DFT results

At the PBEsol level, Au3Rb5O2(100) [No. 55] (7.3 Å thick layer) shows an electron affinity of 1.89 eV.
At the AM05 level, Pd_{Al} in Al2MgO4 spinel [No. 227] (1-in-16 replacement) shows a net spin moment of the cell of 0.998 μB and a largest spin moment on one atom of 0.536 μB.
At the r2SCAN+rVV10 level, CoRuMnV(110) [No. 216] (4.1 Å thick layer) (remark: doubtful) shows a density of states within about 0.2 eV of the Fermi level of 0.835 states/eV per atom, a spin polarisation near the Fermi level of -48.07 % and a largest spin moment on one atom of 4.071 μB.
At the HSE06 level, Ba substituting for Ra in Ra2MgSb2 [Ibam] (1 in 12) shows a calculated widest gap near the Fermi level of 1.294 eV and a calculated gap between filled and empty levels of 1.294 eV.
According to MS1, Ir4Ti4Zr5(101) [No. 87] (4.0 Å thick layer) (remark: doubtful: it includes the strain energy of another functional's geometry) has a surface energy of 2.01 J/m².
At the PBEsol level, B_{i}^{0} in Rh6Sc2B [No. 225] (36-atom supercell) shows a density of states within about 0.4 eV of the Fermi level of 0.655 states/eV per atom.
According to PET-OMat-S (machine-learned potential), Ir substituting for Rh in TaRhCu4 [F-43m] (1 in 4) has a substitution energy of -0.04 eV.
According to r²SCAN, Al_{Mg}^{0} (site 3 of 3) in AlIn6Mg5 [No. 71] (36-atom supercell) has a density of states within about 0.4 eV of the Fermi level of 0.380 states/eV per atom.
According to PBEsol, V_{N}^{0} in Zr8C4N3O [No. 166] (32-atom supercell) has a density of states within about 0.4 eV of the Fermi level of 0.273 states/eV per atom.
At the BEEF-vdW level, S_{O} in Rh2CuO4 [No. 141] (1-in-16 replacement) shows a density of states within about 0.4 eV of the Fermi level of 0.830 states/eV per atom, a spin polarisation near the Fermi level of -18.15 %, a net spin moment of the cell of 2.995 μB and a largest spin moment on one atom of 0.271 μB.
At the HSE06 level, SnMgRb2Te4 [No. 121] shows a mean electron mass of 0.42 electron masses.
According to HISS, a nanosheet of ordered In0.875Ga0.125Se0.625S0.375 [No. 6] (2-layer slab) has a calculated smallest direct gap of 2.327 eV and a hole mass (harmonic mean over directions) of 4.086 m_e.
At the LDA level, Sn_{Bi}^{0} in BiSnIn [No. 156] (27-site supercell, all Δμ = 0 relative to the elemental phases) (remark: doubtful: it includes the strain energy of another functional's geometry) shows a defect formation energy of 0.00 eV.
According to HSE06, V4N3 [No. 139] has a density of states within about 0.4 eV of the Fermi level of 0.404 states/eV per atom.
At the MEAM (force field) level, Co5Fe3(11-20) [No. 156] (3.7 Å thick layer) shows a surface energy of 2.25 J/m².
At the LDA (VWN) level, a nanosheet of PtSn2Se6 [No. 148] (thickness 1 layer) shows a calculated smallest direct gap of 1.432 eV.
According to r2SCAN+rVV10, InFe2Hf3(110) [No. 123] (12.9 Å thick layer) has a work function of 4.41 eV.
According to SevenNet-0 (machine-learned potential), In3CuAg4(11-20) [No. 156] (6.1 Å thick layer) has a surface energy of 0.45 J/m².
According to PBEsol, Ca3Y3P3TeS2 [Cm] has a bulk modulus of 66 GPa.
According to PET-OMat-S (machine-learned potential), V_{Ni}^{0} in Ni3Ta [No. 223] (nickel-rich, 32 atoms/cell) has a defect formation energy of 1.41 eV.
At the r2SCAN+rVV10 level, Ta2Co [I4/mcm] shows a density of states within about 0.2 eV of the Fermi level of 0.819 states/eV per atom.
At the PBEsol level, SnGa2Pt7 [No. 139] shows an elastic constant C33 of 265.4 GPa, an elastic constant C44 of 66.66 GPa, a Poisson's ratio (Hill average) of 0.364, a longitudinal speed of sound in a polycrystal of 4.166 km/s, a transverse speed of sound in a polycrystal of 1.924 km/s and an elastic Debye temperature of 255.3 K.
At the PBEsol level, Si2CGe(010) [No. 8] (8.3 Å thick layer) shows a surface energy of 1.14 J/m².
At the HISS level, CdNaK2F6(100) [No. 87] (6.0 Å thick layer) shows a calculated band gap of 0.00 eV.
At the r²SCAN level, the (010) surface of Ga2MnWO8 [Cmmm] (10.0 Å film) shows an electron affinity of 6.35 eV.
At the r²SCAN level, Re substituting for Ta in Ta2VO6 [P42/mnm] (1 in 8) (remark: not the ground state; doubtful: the run may have ended in a false, metastable or unconverged electronic or spin state) shows a mean distance from the doped site to its 6 nearest neighbours of 2.030 Å.
At the HSE06 level, SrCu2AsSb [P4/nmm] shows a density of states within about 0.4 eV of the Fermi level of 0.287 states/eV per atom.
According to PBEsol, Ga5CoIr6(001) [No. 71] (12.7 Å thick layer) has a work function of 5.11 eV.
According to PBEsol, a neutral Pt-on-Co antisite (site 3 of 5) in Co5Pt7 [Cm] (36-atom cell) has a mean outward shift of the defect site's first shell of neighbours of 0.042 Å and a largest shift of a host atom of 0.076 Å.
According to HSE06, PtRhSr2N [No. 123] has an energy of formation of -0.62 eV per atom.
According to HISS, a film, in (11-20) orientation, of Zr3O (slab thickness of about 11 Å) has a calculated band gap of 0.00 eV.
According to r2SCAN+rVV10, F substituting for O in La4MnOS6 [P63mc] (1 in 4) (remark: not the ground state) has a calculated widest gap near the Fermi level of 1.660 eV and a calculated gap between filled and empty levels of 0.035 eV.